Relaxed structures from a DFT study of these cases:
- triisobutylaluminium adsorbed on a full inhibitor layer of (dimethylamino)trimethylsilane (bound by SiMe3(NMe2) + H* → SiC3H9* + C2H7N; 2.8 per nm²) on amorphous SiO2 with 4.1 OH per nm²
- the reaction O-H* + Al(iBu)3 → O-Al(iBu)2* + isobutane (Al(iBu)3 = triisobutylaluminium) at a full inhibitor layer of (dimethylamino)trimethylsilane (bound by SiMe3(NMe2) + H* → SiC3H9* + C2H7N; 2.8 per nm²) on amorphous SiO2 with 4.1 OH per nm²
- the reaction O-[C3H9Si]* + Al(iBu)3 → O-Al(iBu)2* + [C3H9Si]iBu (Al(iBu)3 = triisobutylaluminium) at a full inhibitor layer of (dimethylamino)trimethylsilane (bound by SiMe3(NMe2) + H* → SiC3H9* + C2H7N; 2.8 per nm²) on amorphous SiO2 with 4.1 OH per nm²
- triisobutylaluminium adsorbed on a full inhibitor layer of (dimethylamino)trimethylsilane (bound by SiMe3(NMe2) + H* → SiC3H9* + C2H7N; 2.8 per nm²), less one molecule per cell, on amorphous SiO2 with 4.1 OH per nm²
- the reaction O-H* + Al(iBu)3 → O-Al(iBu)2* + isobutane (Al(iBu)3 = triisobutylaluminium) at a full inhibitor layer of (dimethylamino)trimethylsilane (bound by SiMe3(NMe2) + H* → SiC3H9* + C2H7N; 2.8 per nm²), less one molecule per cell, on amorphous SiO2 with 4.1 OH per nm²
- the reaction O-[C3H9Si]* + Al(iBu)3 → O-Al(iBu)2* + [C3H9Si]iBu (Al(iBu)3 = triisobutylaluminium) at a full inhibitor layer of (dimethylamino)trimethylsilane (bound by SiMe3(NMe2) + H* → SiC3H9* + C2H7N; 2.8 per nm²), less one molecule per cell, on amorphous SiO2 with 4.1 OH per nm²

They can include metastable forms and reference structures, such as a clean host or a free molecule. Learned potentials proposed many of the starting structures, and made any amorphous part.

A slab (AlC24H71O60Si33), relaxed in r2SCAN+rVV10 with the first 34 atoms held:
189
Lattice="12.0481 0 0 -0.1842 12.0409 0 0 0 30" pbc="T T F"
H 6.495 8.504 6
H 1.397 2.37 6.221
H 5.891 4.253 6.189
H 11.44 11.547 6.236
O 0.269 11.591 6.618
O 0.771 2.226 6.933
O 8.161 3.645 7.092
H 10.633 4.226 7.212
Si 6.606 3.958 7.436
Si 6.571 8.685 7.449
Si 0.771 0.764 7.654
O 7.192 10.182 7.744
H 2.94 4.14 7.884
Si 9.444 3.98 8.027
O 5.941 2.668 8.148
O 7.549 7.546 8.092
O 5.076 8.57 8.086
O 2.237 0.405 8.21
O 6.488 5.182 8.481
O 9.145 0.083 8.704
O 11.695 0.874 8.784
O 9.067 5.368 8.81
O 3.884 10.753 8.875
O 9.703 2.679 8.951
Si 7.654 6.183 8.968
Si 7.948 10.878 9.001
Si 3.326 0.06 9.346
Si 10.2 1.178 9.301
Si 4.285 9.267 9.312
O 8.806 9.659 9.647
O 2.968 8.441 9.835
O 6.863 11.426 10.101
O 5.329 9.28 10.562
O 2.308 11.819 10.685
Si 3.007 4.299 9.33
O 3.018 5.895 9.459
O 4.472 1.162 9.663
Si 5.357 2.518 9.658
O 4.373 3.743 9.99
O 1.795 3.602 10.153
O 7.295 6.462 10.512
Si 2.853 7.02 10.576
O 6.548 2.645 10.757
O 10.336 1.098 10.909
Si 9.21 9.49 11.214
O 1.414 6.774 11.285
O 10.683 10.045 11.501
O 11.751 3.252 11.587
O 4.143 7.032 11.578
Si 1.319 3.315 11.68
O 9.019 7.971 11.706
Si 7.109 11.48 11.716
O 9.052 3.176 11.771
Si 10.458 2.355 11.942
Si 7.687 7.079 11.941
Si 4.981 8.396 11.915
Si 7.602 2.465 11.97
Si 2.002 0.297 12.129
O 7.896 0.881 12.07
O 8.194 10.371 12.097
O 2.002 1.929 12.217
O 0.307 11.864 12.37
O 6.42 7.956 12.528
O 1.741 4.572 12.647
Si 1.192 6.11 12.759
Si 11.396 10.655 12.819
O 5.896 11.228 12.763
O 4.005 9.24 12.883
O 8.011 5.943 13.025
O 2.747 11.601 13.237
O 0.242 9.412 13.347
O 10.695 1.842 13.446
O 7.051 2.871 13.441
O 11.743 6.077 13.378
O 1.946 7.206 13.71
Si 3.358 10.274 13.948
O 10.342 11.297 13.894
Si 1.14 8.494 14.339
Si 5.915 11.325 14.407
Si 10.197 0.746 14.526
Si 8.357 6.108 14.612
O 9.722 6.979 14.747
O 6.071 0.846 14.805
O 8.642 1.129 14.812
Si 7.249 1.944 14.774
H 4.143 3.113 14.761
H 4.885 4.72 14.763
H 6.641 7.506 14.766
Si 11.262 6.532 14.888
O 2.282 9.496 14.88
O 4.513 10.744 14.954
H 1.887 0.75 15.107
O 7.111 10.517 15.104
O 8.697 4.732 15.346
O 7.106 6.872 15.323
C 4.421 3.958 15.397
O 0.089 7.837 15.372
H 1.463 2.337 15.744
H 8.02 4.144 15.725
H 3.5 4.381 15.807
O 10.928 0.876 15.94
O 11.532 5.368 15.949
C 1.658 1.298 16.023
O 7.004 2.885 16.073
H 9.753 9.619 16.101
H -0.094 10.215 16.145
H 2.555 1.268 16.643
H 8.86 8.22 16.682
Si 7.443 10.231 16.726
Si 5.57 3.445 16.761
C 9.023 9.284 16.839
Si 0.199 0.535 16.887
H 5.782 8.391 16.893
C 0.208 10.737 17.052
H 4.729 1.133 17.176
H 8.714 0.356 17.337
H 6.456 5.681 17.35
H 1.245 10.47 17.266
H 6.963 0.456 17.531
H 10.163 3.184 17.505
H 1.529 3.702 17.515
C 6.019 9.29 17.465
H 5.118 9.903 17.524
Si 11.589 5.224 17.605
C 7.642 11.841 17.644
H 1.976 5.399 17.728
C 4.85 2.042 17.766
H 9.458 9.423 17.831
C 6.033 4.834 17.894
H 11.638 10.347 17.864
C 1.257 4.628 18.024
H 9.258 4.619 17.977
H 3.875 2.356 18.15
C 10.203 4.089 18.114
H 0.013 7.622 18.069
H 10.342 7.271 18.258
H 3.061 8.846 18.334
H 5.145 5.19 18.425
C 11.346 6.878 18.426
H 3.356 11.338 18.444
H 6.275 8.971 18.48
C 11.943 1.22 18.59
H 5.546 1.846 18.593
H 6.754 4.5 18.644
H 0.032 2.295 18.673
H 7.739 11.615 18.71
H 10.925 0.984 18.914
H 1.374 4.468 19.099
H 10.28 3.797 19.164
H 0.581 0.739 19.291
C 2.863 8.838 19.409
H 11.482 6.77 19.506
H 1.781 8.932 19.549
C 3.188 11.35 19.532
H 2.099 11.46 19.641
H 7.328 1.901 19.688
H 3.169 7.863 19.802
H 4.663 9.846 19.967
H 2.225 2.418 20.078
C 3.586 9.986 20.115
Al 4.252 0.91 20.292
H 3.643 3.418 20.272
H 6.279 11.767 20.646
C 3.154 2.514 20.661
C 7.18 1.765 20.77
H 8.844 0.368 20.919
H 5.849 3.488 20.921
C 6.092 0.7 20.995
H 9.309 2.059 21.149
H 7.553 3.865 21.203
C 8.525 1.322 21.345
C 6.776 3.113 21.36
C 3.316 9.933 21.616
H 0.926 3.816 21.738
H 2.259 10.126 21.822
H 2.34 4.868 21.862
H 3.567 8.957 22.037
H 5.979 0.573 22.085
H 1.193 1.265 22.131
C 2.767 2.751 22.128
H 3.904 10.683 22.156
C 1.866 3.976 22.277
H 8.449 1.192 22.429
H 6.615 3.021 22.439
H 2.741 0.643 22.705
C 2.083 1.519 22.714
H 3.685 2.936 22.703
H 1.62 4.176 23.324
H 1.771 1.681 23.749

A slab (AlC24H71O60Si33), relaxed in r2SCAN+rVV10 with the first 34 atoms held:
189
Lattice="12.0481 0 0 -0.1842 12.0409 0 0 0 30" pbc="T T F"
H 6.495 8.504 6
H 1.397 2.37 6.221
H 5.891 4.253 6.189
H 11.44 11.547 6.236
O 0.269 11.591 6.618
O 0.771 2.226 6.933
O 8.161 3.645 7.092
H 10.633 4.226 7.212
Si 6.606 3.958 7.436
Si 6.571 8.685 7.449
Si 0.771 0.764 7.654
O 7.192 10.182 7.744
H 2.94 4.14 7.884
Si 9.444 3.98 8.027
O 5.941 2.668 8.148
O 7.549 7.546 8.092
O 5.076 8.57 8.086
O 2.237 0.405 8.21
O 6.488 5.182 8.481
O 9.145 0.083 8.704
O 11.695 0.874 8.784
O 9.067 5.368 8.81
O 3.884 10.753 8.875
O 9.703 2.679 8.951
Si 7.654 6.183 8.968
Si 7.948 10.878 9.001
Si 3.326 0.06 9.346
Si 10.2 1.178 9.301
Si 4.285 9.267 9.312
O 8.806 9.659 9.647
O 2.968 8.441 9.835
O 6.863 11.426 10.101
O 5.329 9.28 10.562
O 2.308 11.819 10.685
Si 3.005 4.299 9.331
O 3.011 5.895 9.463
O 4.472 1.163 9.663
Si 5.357 2.519 9.659
O 4.371 3.744 9.988
O 1.792 3.604 10.156
O 7.298 6.46 10.514
Si 2.851 7.021 10.579
O 6.547 2.649 10.76
O 10.337 1.097 10.909
Si 9.214 9.49 11.211
O 1.415 6.779 11.297
O 10.691 10.042 11.483
O 11.752 3.248 11.596
O 4.143 7.033 11.579
Si 1.32 3.317 11.683
O 9.022 7.972 11.706
Si 7.112 11.479 11.715
O 9.054 3.175 11.774
Si 10.459 2.349 11.945
Si 7.69 7.08 11.942
Si 4.981 8.396 11.914
Si 7.603 2.466 11.972
Si 2.007 0.302 12.129
O 7.896 0.881 12.066
O 8.201 10.373 12.095
O 2.008 1.933 12.217
O 0.31 11.871 12.365
O 6.421 7.958 12.527
O 1.74 4.573 12.652
Si 1.194 6.111 12.77
Si 11.405 10.651 12.799
O 5.901 11.224 12.765
O 4.004 9.242 12.881
O 8.016 5.951 13.034
O 2.753 11.608 13.237
O 0.266 9.413 13.314
O 10.693 1.829 13.449
O 7.06 2.869 13.446
O 11.747 6.081 13.396
O 1.952 7.206 13.72
Si 3.362 10.28 13.946
O 10.34 11.277 13.87
Si 1.147 8.505 14.328
Si 5.915 11.329 14.406
Si 10.192 0.719 14.515
Si 8.359 6.133 14.621
H 6.644 7.529 14.721
O 6.068 0.847 14.805
O 8.638 1.102 14.801
Si 7.253 1.939 14.778
H 4.171 3.185 14.817
H 4.963 4.767 14.797
O 9.727 6.999 14.757
Si 11.267 6.558 14.9
O 2.283 9.508 14.878
O 4.518 10.738 14.955
O 7.108 10.514 15.106
H 1.939 0.736 15.178
O 7.116 6.93 15.311
C 4.485 4.025 15.442
O 8.695 4.766 15.37
O 0.083 7.878 15.363
H 1.364 2.342 15.618
H 8.026 4.152 15.724
O 10.919 0.813 15.931
H 3.581 4.478 15.859
C 1.628 1.36 16.019
O 11.556 5.422 15.988
O 7.036 2.875 16.081
H 9.767 9.659 16.082
H 0.017 10.209 16.27
H 2.497 1.477 16.669
Si 7.453 10.246 16.72
Si 5.627 3.477 16.803
H 8.923 8.267 16.75
C 9.059 9.342 16.849
Si 0.191 0.57 16.901
H 5.794 8.361 16.893
C 0.298 10.79 17.148
H 8.629 0.399 17.345
H 4.658 1.236 17.3
H 6.61 5.703 17.319
H 1.395 3.621 17.437
H 1.352 10.586 17.354
H 6.872 0.436 17.529
C 6.062 9.242 17.475
Si 11.65 5.342 17.648
H 5.168 9.855 17.621
C 7.574 11.854 17.648
H 9.946 3.525 17.677
H 9.506 9.548 17.825
C 4.867 2.151 17.857
C 6.186 4.873 17.887
H 2.038 5.215 17.851
C 1.222 4.511 18.042
H 11.76 10.402 17.984
H 9.267 5.09 18.108
H 0.501 7.619 18.104
H 10.786 7.624 18.116
C 10.135 4.439 18.244
H 3.924 2.515 18.275
C 11.668 7.046 18.401
H 6.46 8.875 18.432
H 5.338 5.259 18.458
C 11.843 1.298 18.563
H 11.754 2.381 18.567
H 6.931 4.524 18.606
H 5.514 1.897 18.7
H 7.674 11.634 18.716
H 10.897 0.881 18.921
H 4.208 7.05 19.009
H 3.535 11.018 18.982
H 1.284 4.222 19.094
H 0.566 1.02 19.287
H 10.202 4.185 19.305
H 11.667 6.963 19.492
H 8.53 7.866 19.458
H 7.034 6.94 19.632
H 4.979 11.687 19.706
C 4.162 10.974 19.885
H 2.686 1.144 20.041
H 3.622 4.736 19.996
C 3.994 7.51 19.984
H 2.918 7.736 19.955
C 7.933 7.271 20.157
Al 4.995 9.206 20.155
H 1.423 10.811 20.267
H 8.517 6.381 20.406
H 7.378 10.008 20.454
C 3.211 0.926 20.976
H 4.134 1.509 20.975
C 3.427 5.224 20.953
H 2.359 5.464 20.988
H 5.314 6.21 21.079
C 4.255 6.497 21.11
C 6.757 9.325 21.056
C 3.318 11.47 21.076
C 2.012 10.684 21.181
H 2.19 9.614 21.306
C 7.597 8.088 21.402
H 9.512 9.093 21.496
H 3.636 4.504 21.749
H 2.588 1.275 21.804
H 6.569 9.898 21.978
H 1.405 11.024 22.023
H 3.881 11.311 22.008
H 7.007 7.448 22.072
C 8.883 8.466 22.136
H 9.464 7.582 22.413
C 3.982 7.127 22.475
H 2.936 7.439 22.547
H 4.606 8.012 22.647
H 8.669 9.031 23.045
H 4.176 6.428 23.292

A slab (AlC24H71O60Si33), relaxed in r2SCAN+rVV10 with the first 34 atoms held:
189
Lattice="12.0481 0 0 -0.1842 12.0409 0 0 0 30" pbc="T T F"
H 6.495 8.504 6
H 1.397 2.37 6.221
H 5.891 4.253 6.189
H 11.44 11.547 6.236
O 0.269 11.591 6.618
O 0.771 2.226 6.933
O 8.161 3.645 7.092
H 10.633 4.226 7.212
Si 6.606 3.958 7.436
Si 6.571 8.685 7.449
Si 0.771 0.764 7.654
O 7.192 10.182 7.744
H 2.94 4.14 7.884
Si 9.444 3.98 8.027
O 5.941 2.668 8.148
O 7.549 7.546 8.092
O 5.076 8.57 8.086
O 2.237 0.405 8.21
O 6.488 5.182 8.481
O 9.145 0.083 8.704
O 11.695 0.874 8.784
O 9.067 5.368 8.81
O 3.884 10.753 8.875
O 9.703 2.679 8.951
Si 7.654 6.183 8.968
Si 7.948 10.878 9.001
Si 3.326 0.06 9.346
Si 10.2 1.178 9.301
Si 4.285 9.267 9.312
O 8.806 9.659 9.647
O 2.968 8.441 9.835
O 6.863 11.426 10.101
O 5.329 9.28 10.562
O 2.308 11.819 10.685
Si 3.005 4.299 9.33
O 3.016 5.895 9.46
O 4.472 1.162 9.663
Si 5.357 2.519 9.658
O 4.371 3.743 9.988
O 1.793 3.605 10.155
O 7.296 6.464 10.512
Si 2.854 7.02 10.576
O 6.547 2.648 10.759
O 10.335 1.099 10.909
Si 9.211 9.491 11.214
O 1.416 6.777 11.289
O 10.684 10.048 11.496
O 11.75 3.251 11.59
O 4.144 7.031 11.576
Si 1.318 3.316 11.681
O 9.02 7.972 11.707
Si 7.109 11.479 11.716
O 9.051 3.175 11.774
Si 10.457 2.354 11.943
Si 7.688 7.079 11.941
Si 4.982 8.395 11.915
Si 7.6 2.465 11.972
Si 2.003 0.3 12.128
O 7.894 0.881 12.068
O 8.196 10.372 12.097
O 2.005 1.932 12.217
O 0.306 11.872 12.365
O 6.42 7.955 12.53
O 1.738 4.573 12.65
Si 1.191 6.111 12.761
Si 11.4 10.657 12.811
O 5.898 11.224 12.765
O 4.003 9.238 12.882
O 8.014 5.94 13.021
O 2.746 11.601 13.235
O 0.256 9.416 13.327
O 10.694 1.838 13.447
O 7.049 2.866 13.444
O 11.739 6.083 13.374
O 1.944 7.205 13.717
Si 3.357 10.275 13.947
O 10.348 11.291 13.892
Si 1.139 8.5 14.332
Si 5.917 11.32 14.408
Si 10.198 0.739 14.525
Si 8.363 6.083 14.609
O 6.073 0.84 14.808
O 8.641 1.116 14.807
Si 7.252 1.937 14.774
H 4.166 3.109 14.766
H 4.895 4.721 14.786
O 9.716 6.97 14.754
H 6.627 7.454 14.789
Si 11.262 6.54 14.884
O 2.279 9.501 14.88
O 4.512 10.742 14.952
H 1.911 0.69 15.136
O 7.109 10.506 15.106
O 8.723 4.699 15.319
O 7.103 6.819 15.335
C 4.435 3.95 15.41
O 0.074 7.858 15.359
H 1.441 2.299 15.677
H 8.051 4.123 15.725
H 3.508 4.36 15.821
O 10.924 0.869 15.941
O 11.558 5.385 15.949
C 1.654 1.282 16.016
O 7.016 2.874 16.079
H 9.729 9.528 16.138
H -0.093 10.204 16.19
H 2.541 1.309 16.651
H 8.792 8.167 16.748
Si 7.422 10.213 16.73
Si 5.584 3.431 16.772
Si 0.192 0.539 16.894
H 5.723 8.407 16.873
C 8.98 9.231 16.874
C 0.188 10.742 17.094
H 4.725 1.12 17.176
H 8.745 0.304 17.347
H 1.217 10.475 17.341
H 6.474 5.661 17.366
H 6.995 0.465 17.506
H 1.52 3.655 17.49
C 5.975 9.295 17.455
H 5.084 9.924 17.517
H 10.125 3.301 17.577
Si 11.653 5.269 17.606
C 7.649 11.822 17.643
H 2.043 5.333 17.678
C 4.861 2.024 17.771
C 6.053 4.814 17.911
H 9.404 9.391 17.869
H 11.596 10.371 17.897
C 1.299 4.596 17.995
H 9.301 4.789 18.034
H 0.274 7.615 18.07
H 3.894 2.346 18.167
C 10.222 4.216 18.166
H 10.571 7.433 18.173
C 11.522 6.948 18.398
H 3.009 8.904 18.422
H 5.171 5.17 18.45
H 6.221 8.961 18.467
H 3.241 11.394 18.541
C 11.941 1.257 18.582
H 5.561 1.812 18.591
H -0.02 2.34 18.631
H 6.78 4.475 18.653
H 7.718 11.604 18.713
H 10.942 0.983 18.936
H 1.429 4.442 19.069
H 10.303 3.943 19.221
H 0.617 0.83 19.28
H 11.594 6.844 19.485
C 2.874 8.883 19.506
C 3.164 11.398 19.64
H 7.339 1.949 19.675
H 1.8 8.959 19.708
H 2.087 11.501 19.84
H 3.216 7.909 19.871
H 4.687 9.914 19.966
H 2.259 2.486 20.13
C 3.619 10.034 20.18
Al 4.274 0.961 20.335
H 3.689 3.479 20.275
H 6.3 11.805 20.637
C 3.203 2.585 20.688
H 8.875 0.389 20.843
C 7.218 1.798 20.758
C 6.128 0.74 20.997
H 5.901 3.525 20.973
H 9.358 2.073 21.088
H 7.615 3.891 21.205
C 8.573 1.338 21.293
C 6.839 3.141 21.377
C 3.442 9.962 21.695
H 1.011 3.917 21.805
H 2.437 4.957 21.885
H 2.394 10.125 21.966
H 6.036 0.606 22.089
H 3.742 8.988 22.088
H 1.27 1.365 22.221
C 2.854 2.842 22.161
H 4.042 10.721 22.206
C 1.965 4.074 22.32
H 8.523 1.19 22.375
H 6.713 3.034 22.459
H 3.786 3.026 22.712
H 2.83 0.738 22.761
C 2.178 1.619 22.778
H 1.746 4.287 23.37
H 1.895 1.793 23.819

A slab (C12H44O60Si33), relaxed in r2SCAN+rVV10 with the first 34 atoms held:
149
Lattice="12.0481 0 0 -0.1842 12.0409 0 0 0 27.5" pbc="T T F"
H 6.495 8.504 6
H 1.397 2.37 6.221
H 5.891 4.253 6.189
H 11.44 11.547 6.235
O 0.269 11.591 6.618
O 0.771 2.226 6.933
O 8.161 3.645 7.092
H 10.633 4.226 7.212
Si 6.606 3.958 7.436
Si 6.571 8.685 7.449
Si 0.771 0.764 7.654
O 7.192 10.182 7.743
H 2.94 4.14 7.884
Si 9.444 3.98 8.027
O 5.941 2.668 8.148
O 7.549 7.546 8.092
O 5.076 8.57 8.086
O 2.237 0.405 8.21
O 6.488 5.182 8.481
O 9.145 0.083 8.704
O 11.695 0.874 8.784
O 9.067 5.368 8.81
O 3.884 10.753 8.875
O 9.703 2.679 8.951
Si 7.654 6.183 8.968
Si 7.948 10.878 9
Si 3.326 0.06 9.347
Si 10.2 1.178 9.301
Si 4.285 9.267 9.312
O 8.806 9.659 9.647
O 2.968 8.441 9.835
O 6.863 11.426 10.101
O 5.329 9.28 10.562
O 2.308 11.819 10.685
Si 3.008 4.298 9.329
O 3.024 5.895 9.454
O 4.472 1.161 9.663
Si 5.358 2.517 9.658
O 4.372 3.741 9.991
O 1.794 3.606 10.153
O 7.298 6.459 10.514
Si 2.856 7.018 10.571
O 6.546 2.644 10.76
O 10.334 1.097 10.909
Si 9.211 9.49 11.214
O 1.414 6.77 11.275
O 10.683 10.048 11.505
O 11.748 3.25 11.583
O 4.145 7.029 11.574
Si 1.316 3.314 11.678
O 9.021 7.971 11.704
Si 7.109 11.478 11.718
O 9.048 3.176 11.771
Si 10.454 2.355 11.94
Si 7.688 7.08 11.941
Si 4.982 8.394 11.912
Si 7.599 2.466 11.975
Si 2.001 0.296 12.128
O 7.892 0.881 12.074
O 8.198 10.372 12.097
O 1.998 1.928 12.215
O 0.307 11.862 12.377
O 6.422 7.962 12.524
O 1.731 4.571 12.648
Si 1.185 6.111 12.748
Si 11.391 10.657 12.826
O 5.904 11.218 12.774
O 4.004 9.235 12.879
O 8.006 5.955 13.038
O 2.75 11.597 13.23
O 10.69 1.847 13.447
O 7.054 2.875 13.447
O 11.731 6.091 13.358
O 0.228 9.41 13.359
O 1.942 7.205 13.699
Si 3.359 10.27 13.943
O 10.339 11.304 13.901
Si 1.138 8.488 14.337
Si 5.914 11.328 14.417
Si 10.192 0.753 14.531
Si 8.339 6.151 14.626
H 6.662 7.603 14.748
O 6.064 0.851 14.804
O 8.638 1.136 14.822
Si 7.241 1.951 14.783
H 4.155 3.116 14.78
H 4.871 4.734 14.804
O 9.721 6.996 14.754
Si 11.256 6.53 14.874
O 2.284 9.489 14.872
H 1.911 0.777 15.004
O 4.51 10.739 14.952
O 7.102 10.53 15.14
O 7.102 6.959 15.313
C 4.416 3.958 15.427
O 8.648 4.787 15.393
O 0.097 7.82 15.376
H 1.39 2.36 15.571
H 7.967 4.176 15.728
H 3.484 4.362 15.832
O 10.932 0.887 15.944
C 1.66 1.351 15.897
O 11.521 5.341 15.909
O 6.994 2.888 16.082
H -0.052 10.238 16.073
H 9.725 9.61 16.16
H 2.569 1.416 16.498
H 8.796 8.233 16.738
Si 0.255 0.558 16.819
Si 5.565 3.448 16.796
Si 7.426 10.276 16.771
C 8.985 9.292 16.896
H 5.742 8.467 16.978
C 0.257 10.758 16.979
H 1.291 10.477 17.192
H 4.689 1.172 17.279
H 6.483 5.7 17.287
H 8.769 0.365 17.357
H 10.22 3.07 17.417
H 1.55 3.711 17.441
H 7.021 0.548 17.513
C 5.983 9.377 17.532
Si 11.564 5.161 17.561
H 5.087 10 17.568
H 1.947 5.411 17.706
C 7.667 11.898 17.658
C 4.85 2.09 17.848
H 11.677 10.38 17.788
H 9.26 4.462 17.905
C 6.06 4.879 17.868
H 9.421 9.421 17.89
C 10.223 3.966 18.041
C 1.251 4.612 17.978
H -0.093 7.561 18.093
H 10.241 7.157 18.197
H 3.886 2.411 18.254
H 5.182 5.265 18.394
C 11.248 6.79 18.405
C 0.073 1.212 18.55
H 0.138 2.293 18.635
H 6.788 4.57 18.622
H 6.232 9.082 18.556
H 5.502 1.859 18.693
H 7.734 11.692 18.731
H 11.168 0.894 18.981
H 1.367 4.423 19.049
H 10.303 3.66 19.086
H 0.871 0.778 19.161
H 11.334 6.667 19.489

A slab (AlC24H71O60Si33), relaxed in r2SCAN+rVV10 with the first 34 atoms held:
189
Lattice="12.0481 0 0 -0.1842 12.0409 0 0 0 30" pbc="T T F"
H 6.495 8.504 6
H 1.397 2.37 6.221
H 5.891 4.253 6.189
H 11.44 11.547 6.236
O 0.269 11.591 6.618
O 0.771 2.226 6.933
O 8.161 3.645 7.092
H 10.633 4.226 7.212
Si 6.606 3.958 7.436
Si 6.571 8.685 7.449
Si 0.771 0.764 7.654
O 7.192 10.182 7.744
H 2.94 4.14 7.884
Si 9.444 3.98 8.027
O 5.941 2.668 8.148
O 7.549 7.546 8.092
O 5.076 8.57 8.086
O 2.237 0.405 8.21
O 6.488 5.182 8.481
O 9.145 0.083 8.704
O 11.695 0.874 8.784
O 9.067 5.368 8.81
O 3.884 10.753 8.875
O 9.703 2.679 8.951
Si 7.654 6.183 8.968
Si 7.948 10.878 9.001
Si 3.326 0.06 9.346
Si 10.2 1.178 9.301
Si 4.285 9.267 9.312
O 8.806 9.659 9.647
O 2.968 8.441 9.835
O 6.863 11.426 10.101
O 5.329 9.28 10.562
O 2.308 11.819 10.685
Si 3.006 4.316 9.329
O 3.004 5.908 9.486
O 4.468 1.165 9.663
Si 5.351 2.52 9.655
O 4.368 3.747 9.989
O 1.783 3.631 10.143
O 7.346 6.424 10.538
Si 2.834 7.034 10.604
O 6.538 2.631 10.761
O 10.336 1.104 10.91
Si 9.221 9.483 11.211
O 1.394 6.786 11.329
O 10.687 10.063 11.485
O 11.743 3.284 11.574
O 4.127 7.046 11.602
O 9.054 3.184 11.728
Si 1.311 3.348 11.666
O 9.042 7.967 11.714
Si 7.127 11.474 11.709
Si 10.461 2.373 11.927
Si 4.993 8.401 11.92
Si 7.615 2.466 11.953
Si 7.712 7.065 11.975
Si 1.978 0.327 12.104
O 7.896 0.879 12.098
O 8.215 10.373 12.094
O 1.994 1.959 12.183
O 0.265 11.95 12.337
O 6.439 7.968 12.494
O 1.733 4.589 12.657
O 5.913 11.173 12.734
Si 1.181 6.127 12.816
Si 11.38 10.719 12.791
O 4.028 9.265 12.885
O 8.033 6.003 13.139
O 2.71 11.614 13.2
O 0.309 9.52 13.281
O 10.687 1.893 13.444
O 7.108 2.913 13.427
H 4.545 2.42 13.549
O 11.782 6.046 13.555
O 1.931 7.256 13.731
O 10.297 11.355 13.848
Si 3.365 10.317 13.918
H 5.419 5.177 14.143
Si 1.152 8.588 14.303
H 3.108 2.974 14.38
Si 5.947 11.275 14.369
Si 10.232 0.795 14.546
C 4.052 2.443 14.521
O 6.273 0.78 14.725
Si 8.312 6.268 14.745
H 3.828 1.425 14.829
Si 7.287 2.007 14.769
H 0.98 2.707 14.794
H 3.864 5.418 14.918
O 9.762 7.001 14.867
H 7.139 8.189 14.857
O 2.326 9.523 14.868
O 4.488 10.869 14.913
O 8.733 1.317 14.973
Si 11.307 6.653 15.022
C 4.913 5.171 15.114
O 7.014 10.344 15.14
H 1.628 11.93 15.23
O 7.221 7.337 15.303
O 0.054 8.053 15.343
O 8.315 4.942 15.606
H 5.342 5.963 15.721
Si 4.953 3.448 15.788
O 11.059 0.796 15.907
C 0.825 2.884 15.862
O 6.639 2.951 15.981
H -0.009 3.578 15.96
H 1.716 3.375 16.255
O 11.687 5.729 16.286
C 1.505 12.023 16.307
H 2.604 6.408 16.535
H 2.668 0.219 16.731
Si 0.412 1.266 16.663
H 1.209 11.047 16.698
Si 6.973 10.196 16.835
H 8.943 8.714 16.863
H 4.644 9.436 16.942
H 5.724 8.032 17.046
H 9.413 10.413 17.029
Al 7.746 4.179 17.087
H 2.086 7.981 17.138
H 5.765 0.18 17.221
C 5.588 9.068 17.348
C 8.676 9.663 17.332
H 7.48 0.583 17.4
H 3.543 2.29 17.438
C 2.105 6.915 17.366
H 9.082 2.029 17.55
C 4.217 3.149 17.471
C 6.545 11.853 17.577
Si 0.412 6.199 17.704
H 3.655 4.013 17.831
H 5.632 5.598 17.783
H 7.153 6.4 17.777
H 10.023 3.427 17.924
H 11.251 8.343 17.979
C 9.018 3.002 18.051
C 6.662 5.482 18.144
H 4.99 2.938 18.21
H 2.74 6.781 18.248
H 1.411 4.028 18.394
H 5.507 9.096 18.437
H 8.747 9.543 18.416
C 0.144 1.287 18.495
C 11.366 7.432 18.569
H 10.368 7.02 18.746
H 3.859 11.726 18.735
H 6.455 11.714 18.658
H 11.907 0.284 18.825
H 11.417 1.98 18.81
C 0.644 4.702 18.775
H 11.772 4.135 18.889
H 1.073 1.552 19.007
H 2.214 11.447 19.317
H 8.34 0.659 19.482
H 11.787 7.709 19.539
C 8.71 2.808 19.562
C 3.249 11.601 19.631
H 7.656 3.05 19.739
C 6.628 5.572 19.684
H 7.134 7.691 19.744
H 0.955 5.028 19.772
H 5.403 7.352 19.833
H 9.952 1.085 20.047
H 3.248 1.658 20.028
H 9.588 4.762 20.023
H 4.567 4.969 19.963
H 5.661 1.145 20.143
C 8.902 1.378 20.074
H 5.702 3.623 20.06
H 7.596 5.265 20.085
H 3.585 10.687 20.132
C 6.389 7.006 20.157
C 5.564 4.675 20.309
C 9.543 3.75 20.433
H 10.57 3.382 20.509
C 3.562 0.755 20.571
C 5.013 0.95 21.001
H 8.562 1.295 21.111
H 6.427 7.076 21.248
H 9.144 3.813 21.449
H 5.574 4.759 21.399
H 5.387 0.052 21.503
H 1.605 0.481 21.479
H 5.115 1.788 21.695
C 2.649 0.59 21.781
H 2.744 11.737 22.348
H 2.72 1.447 22.454
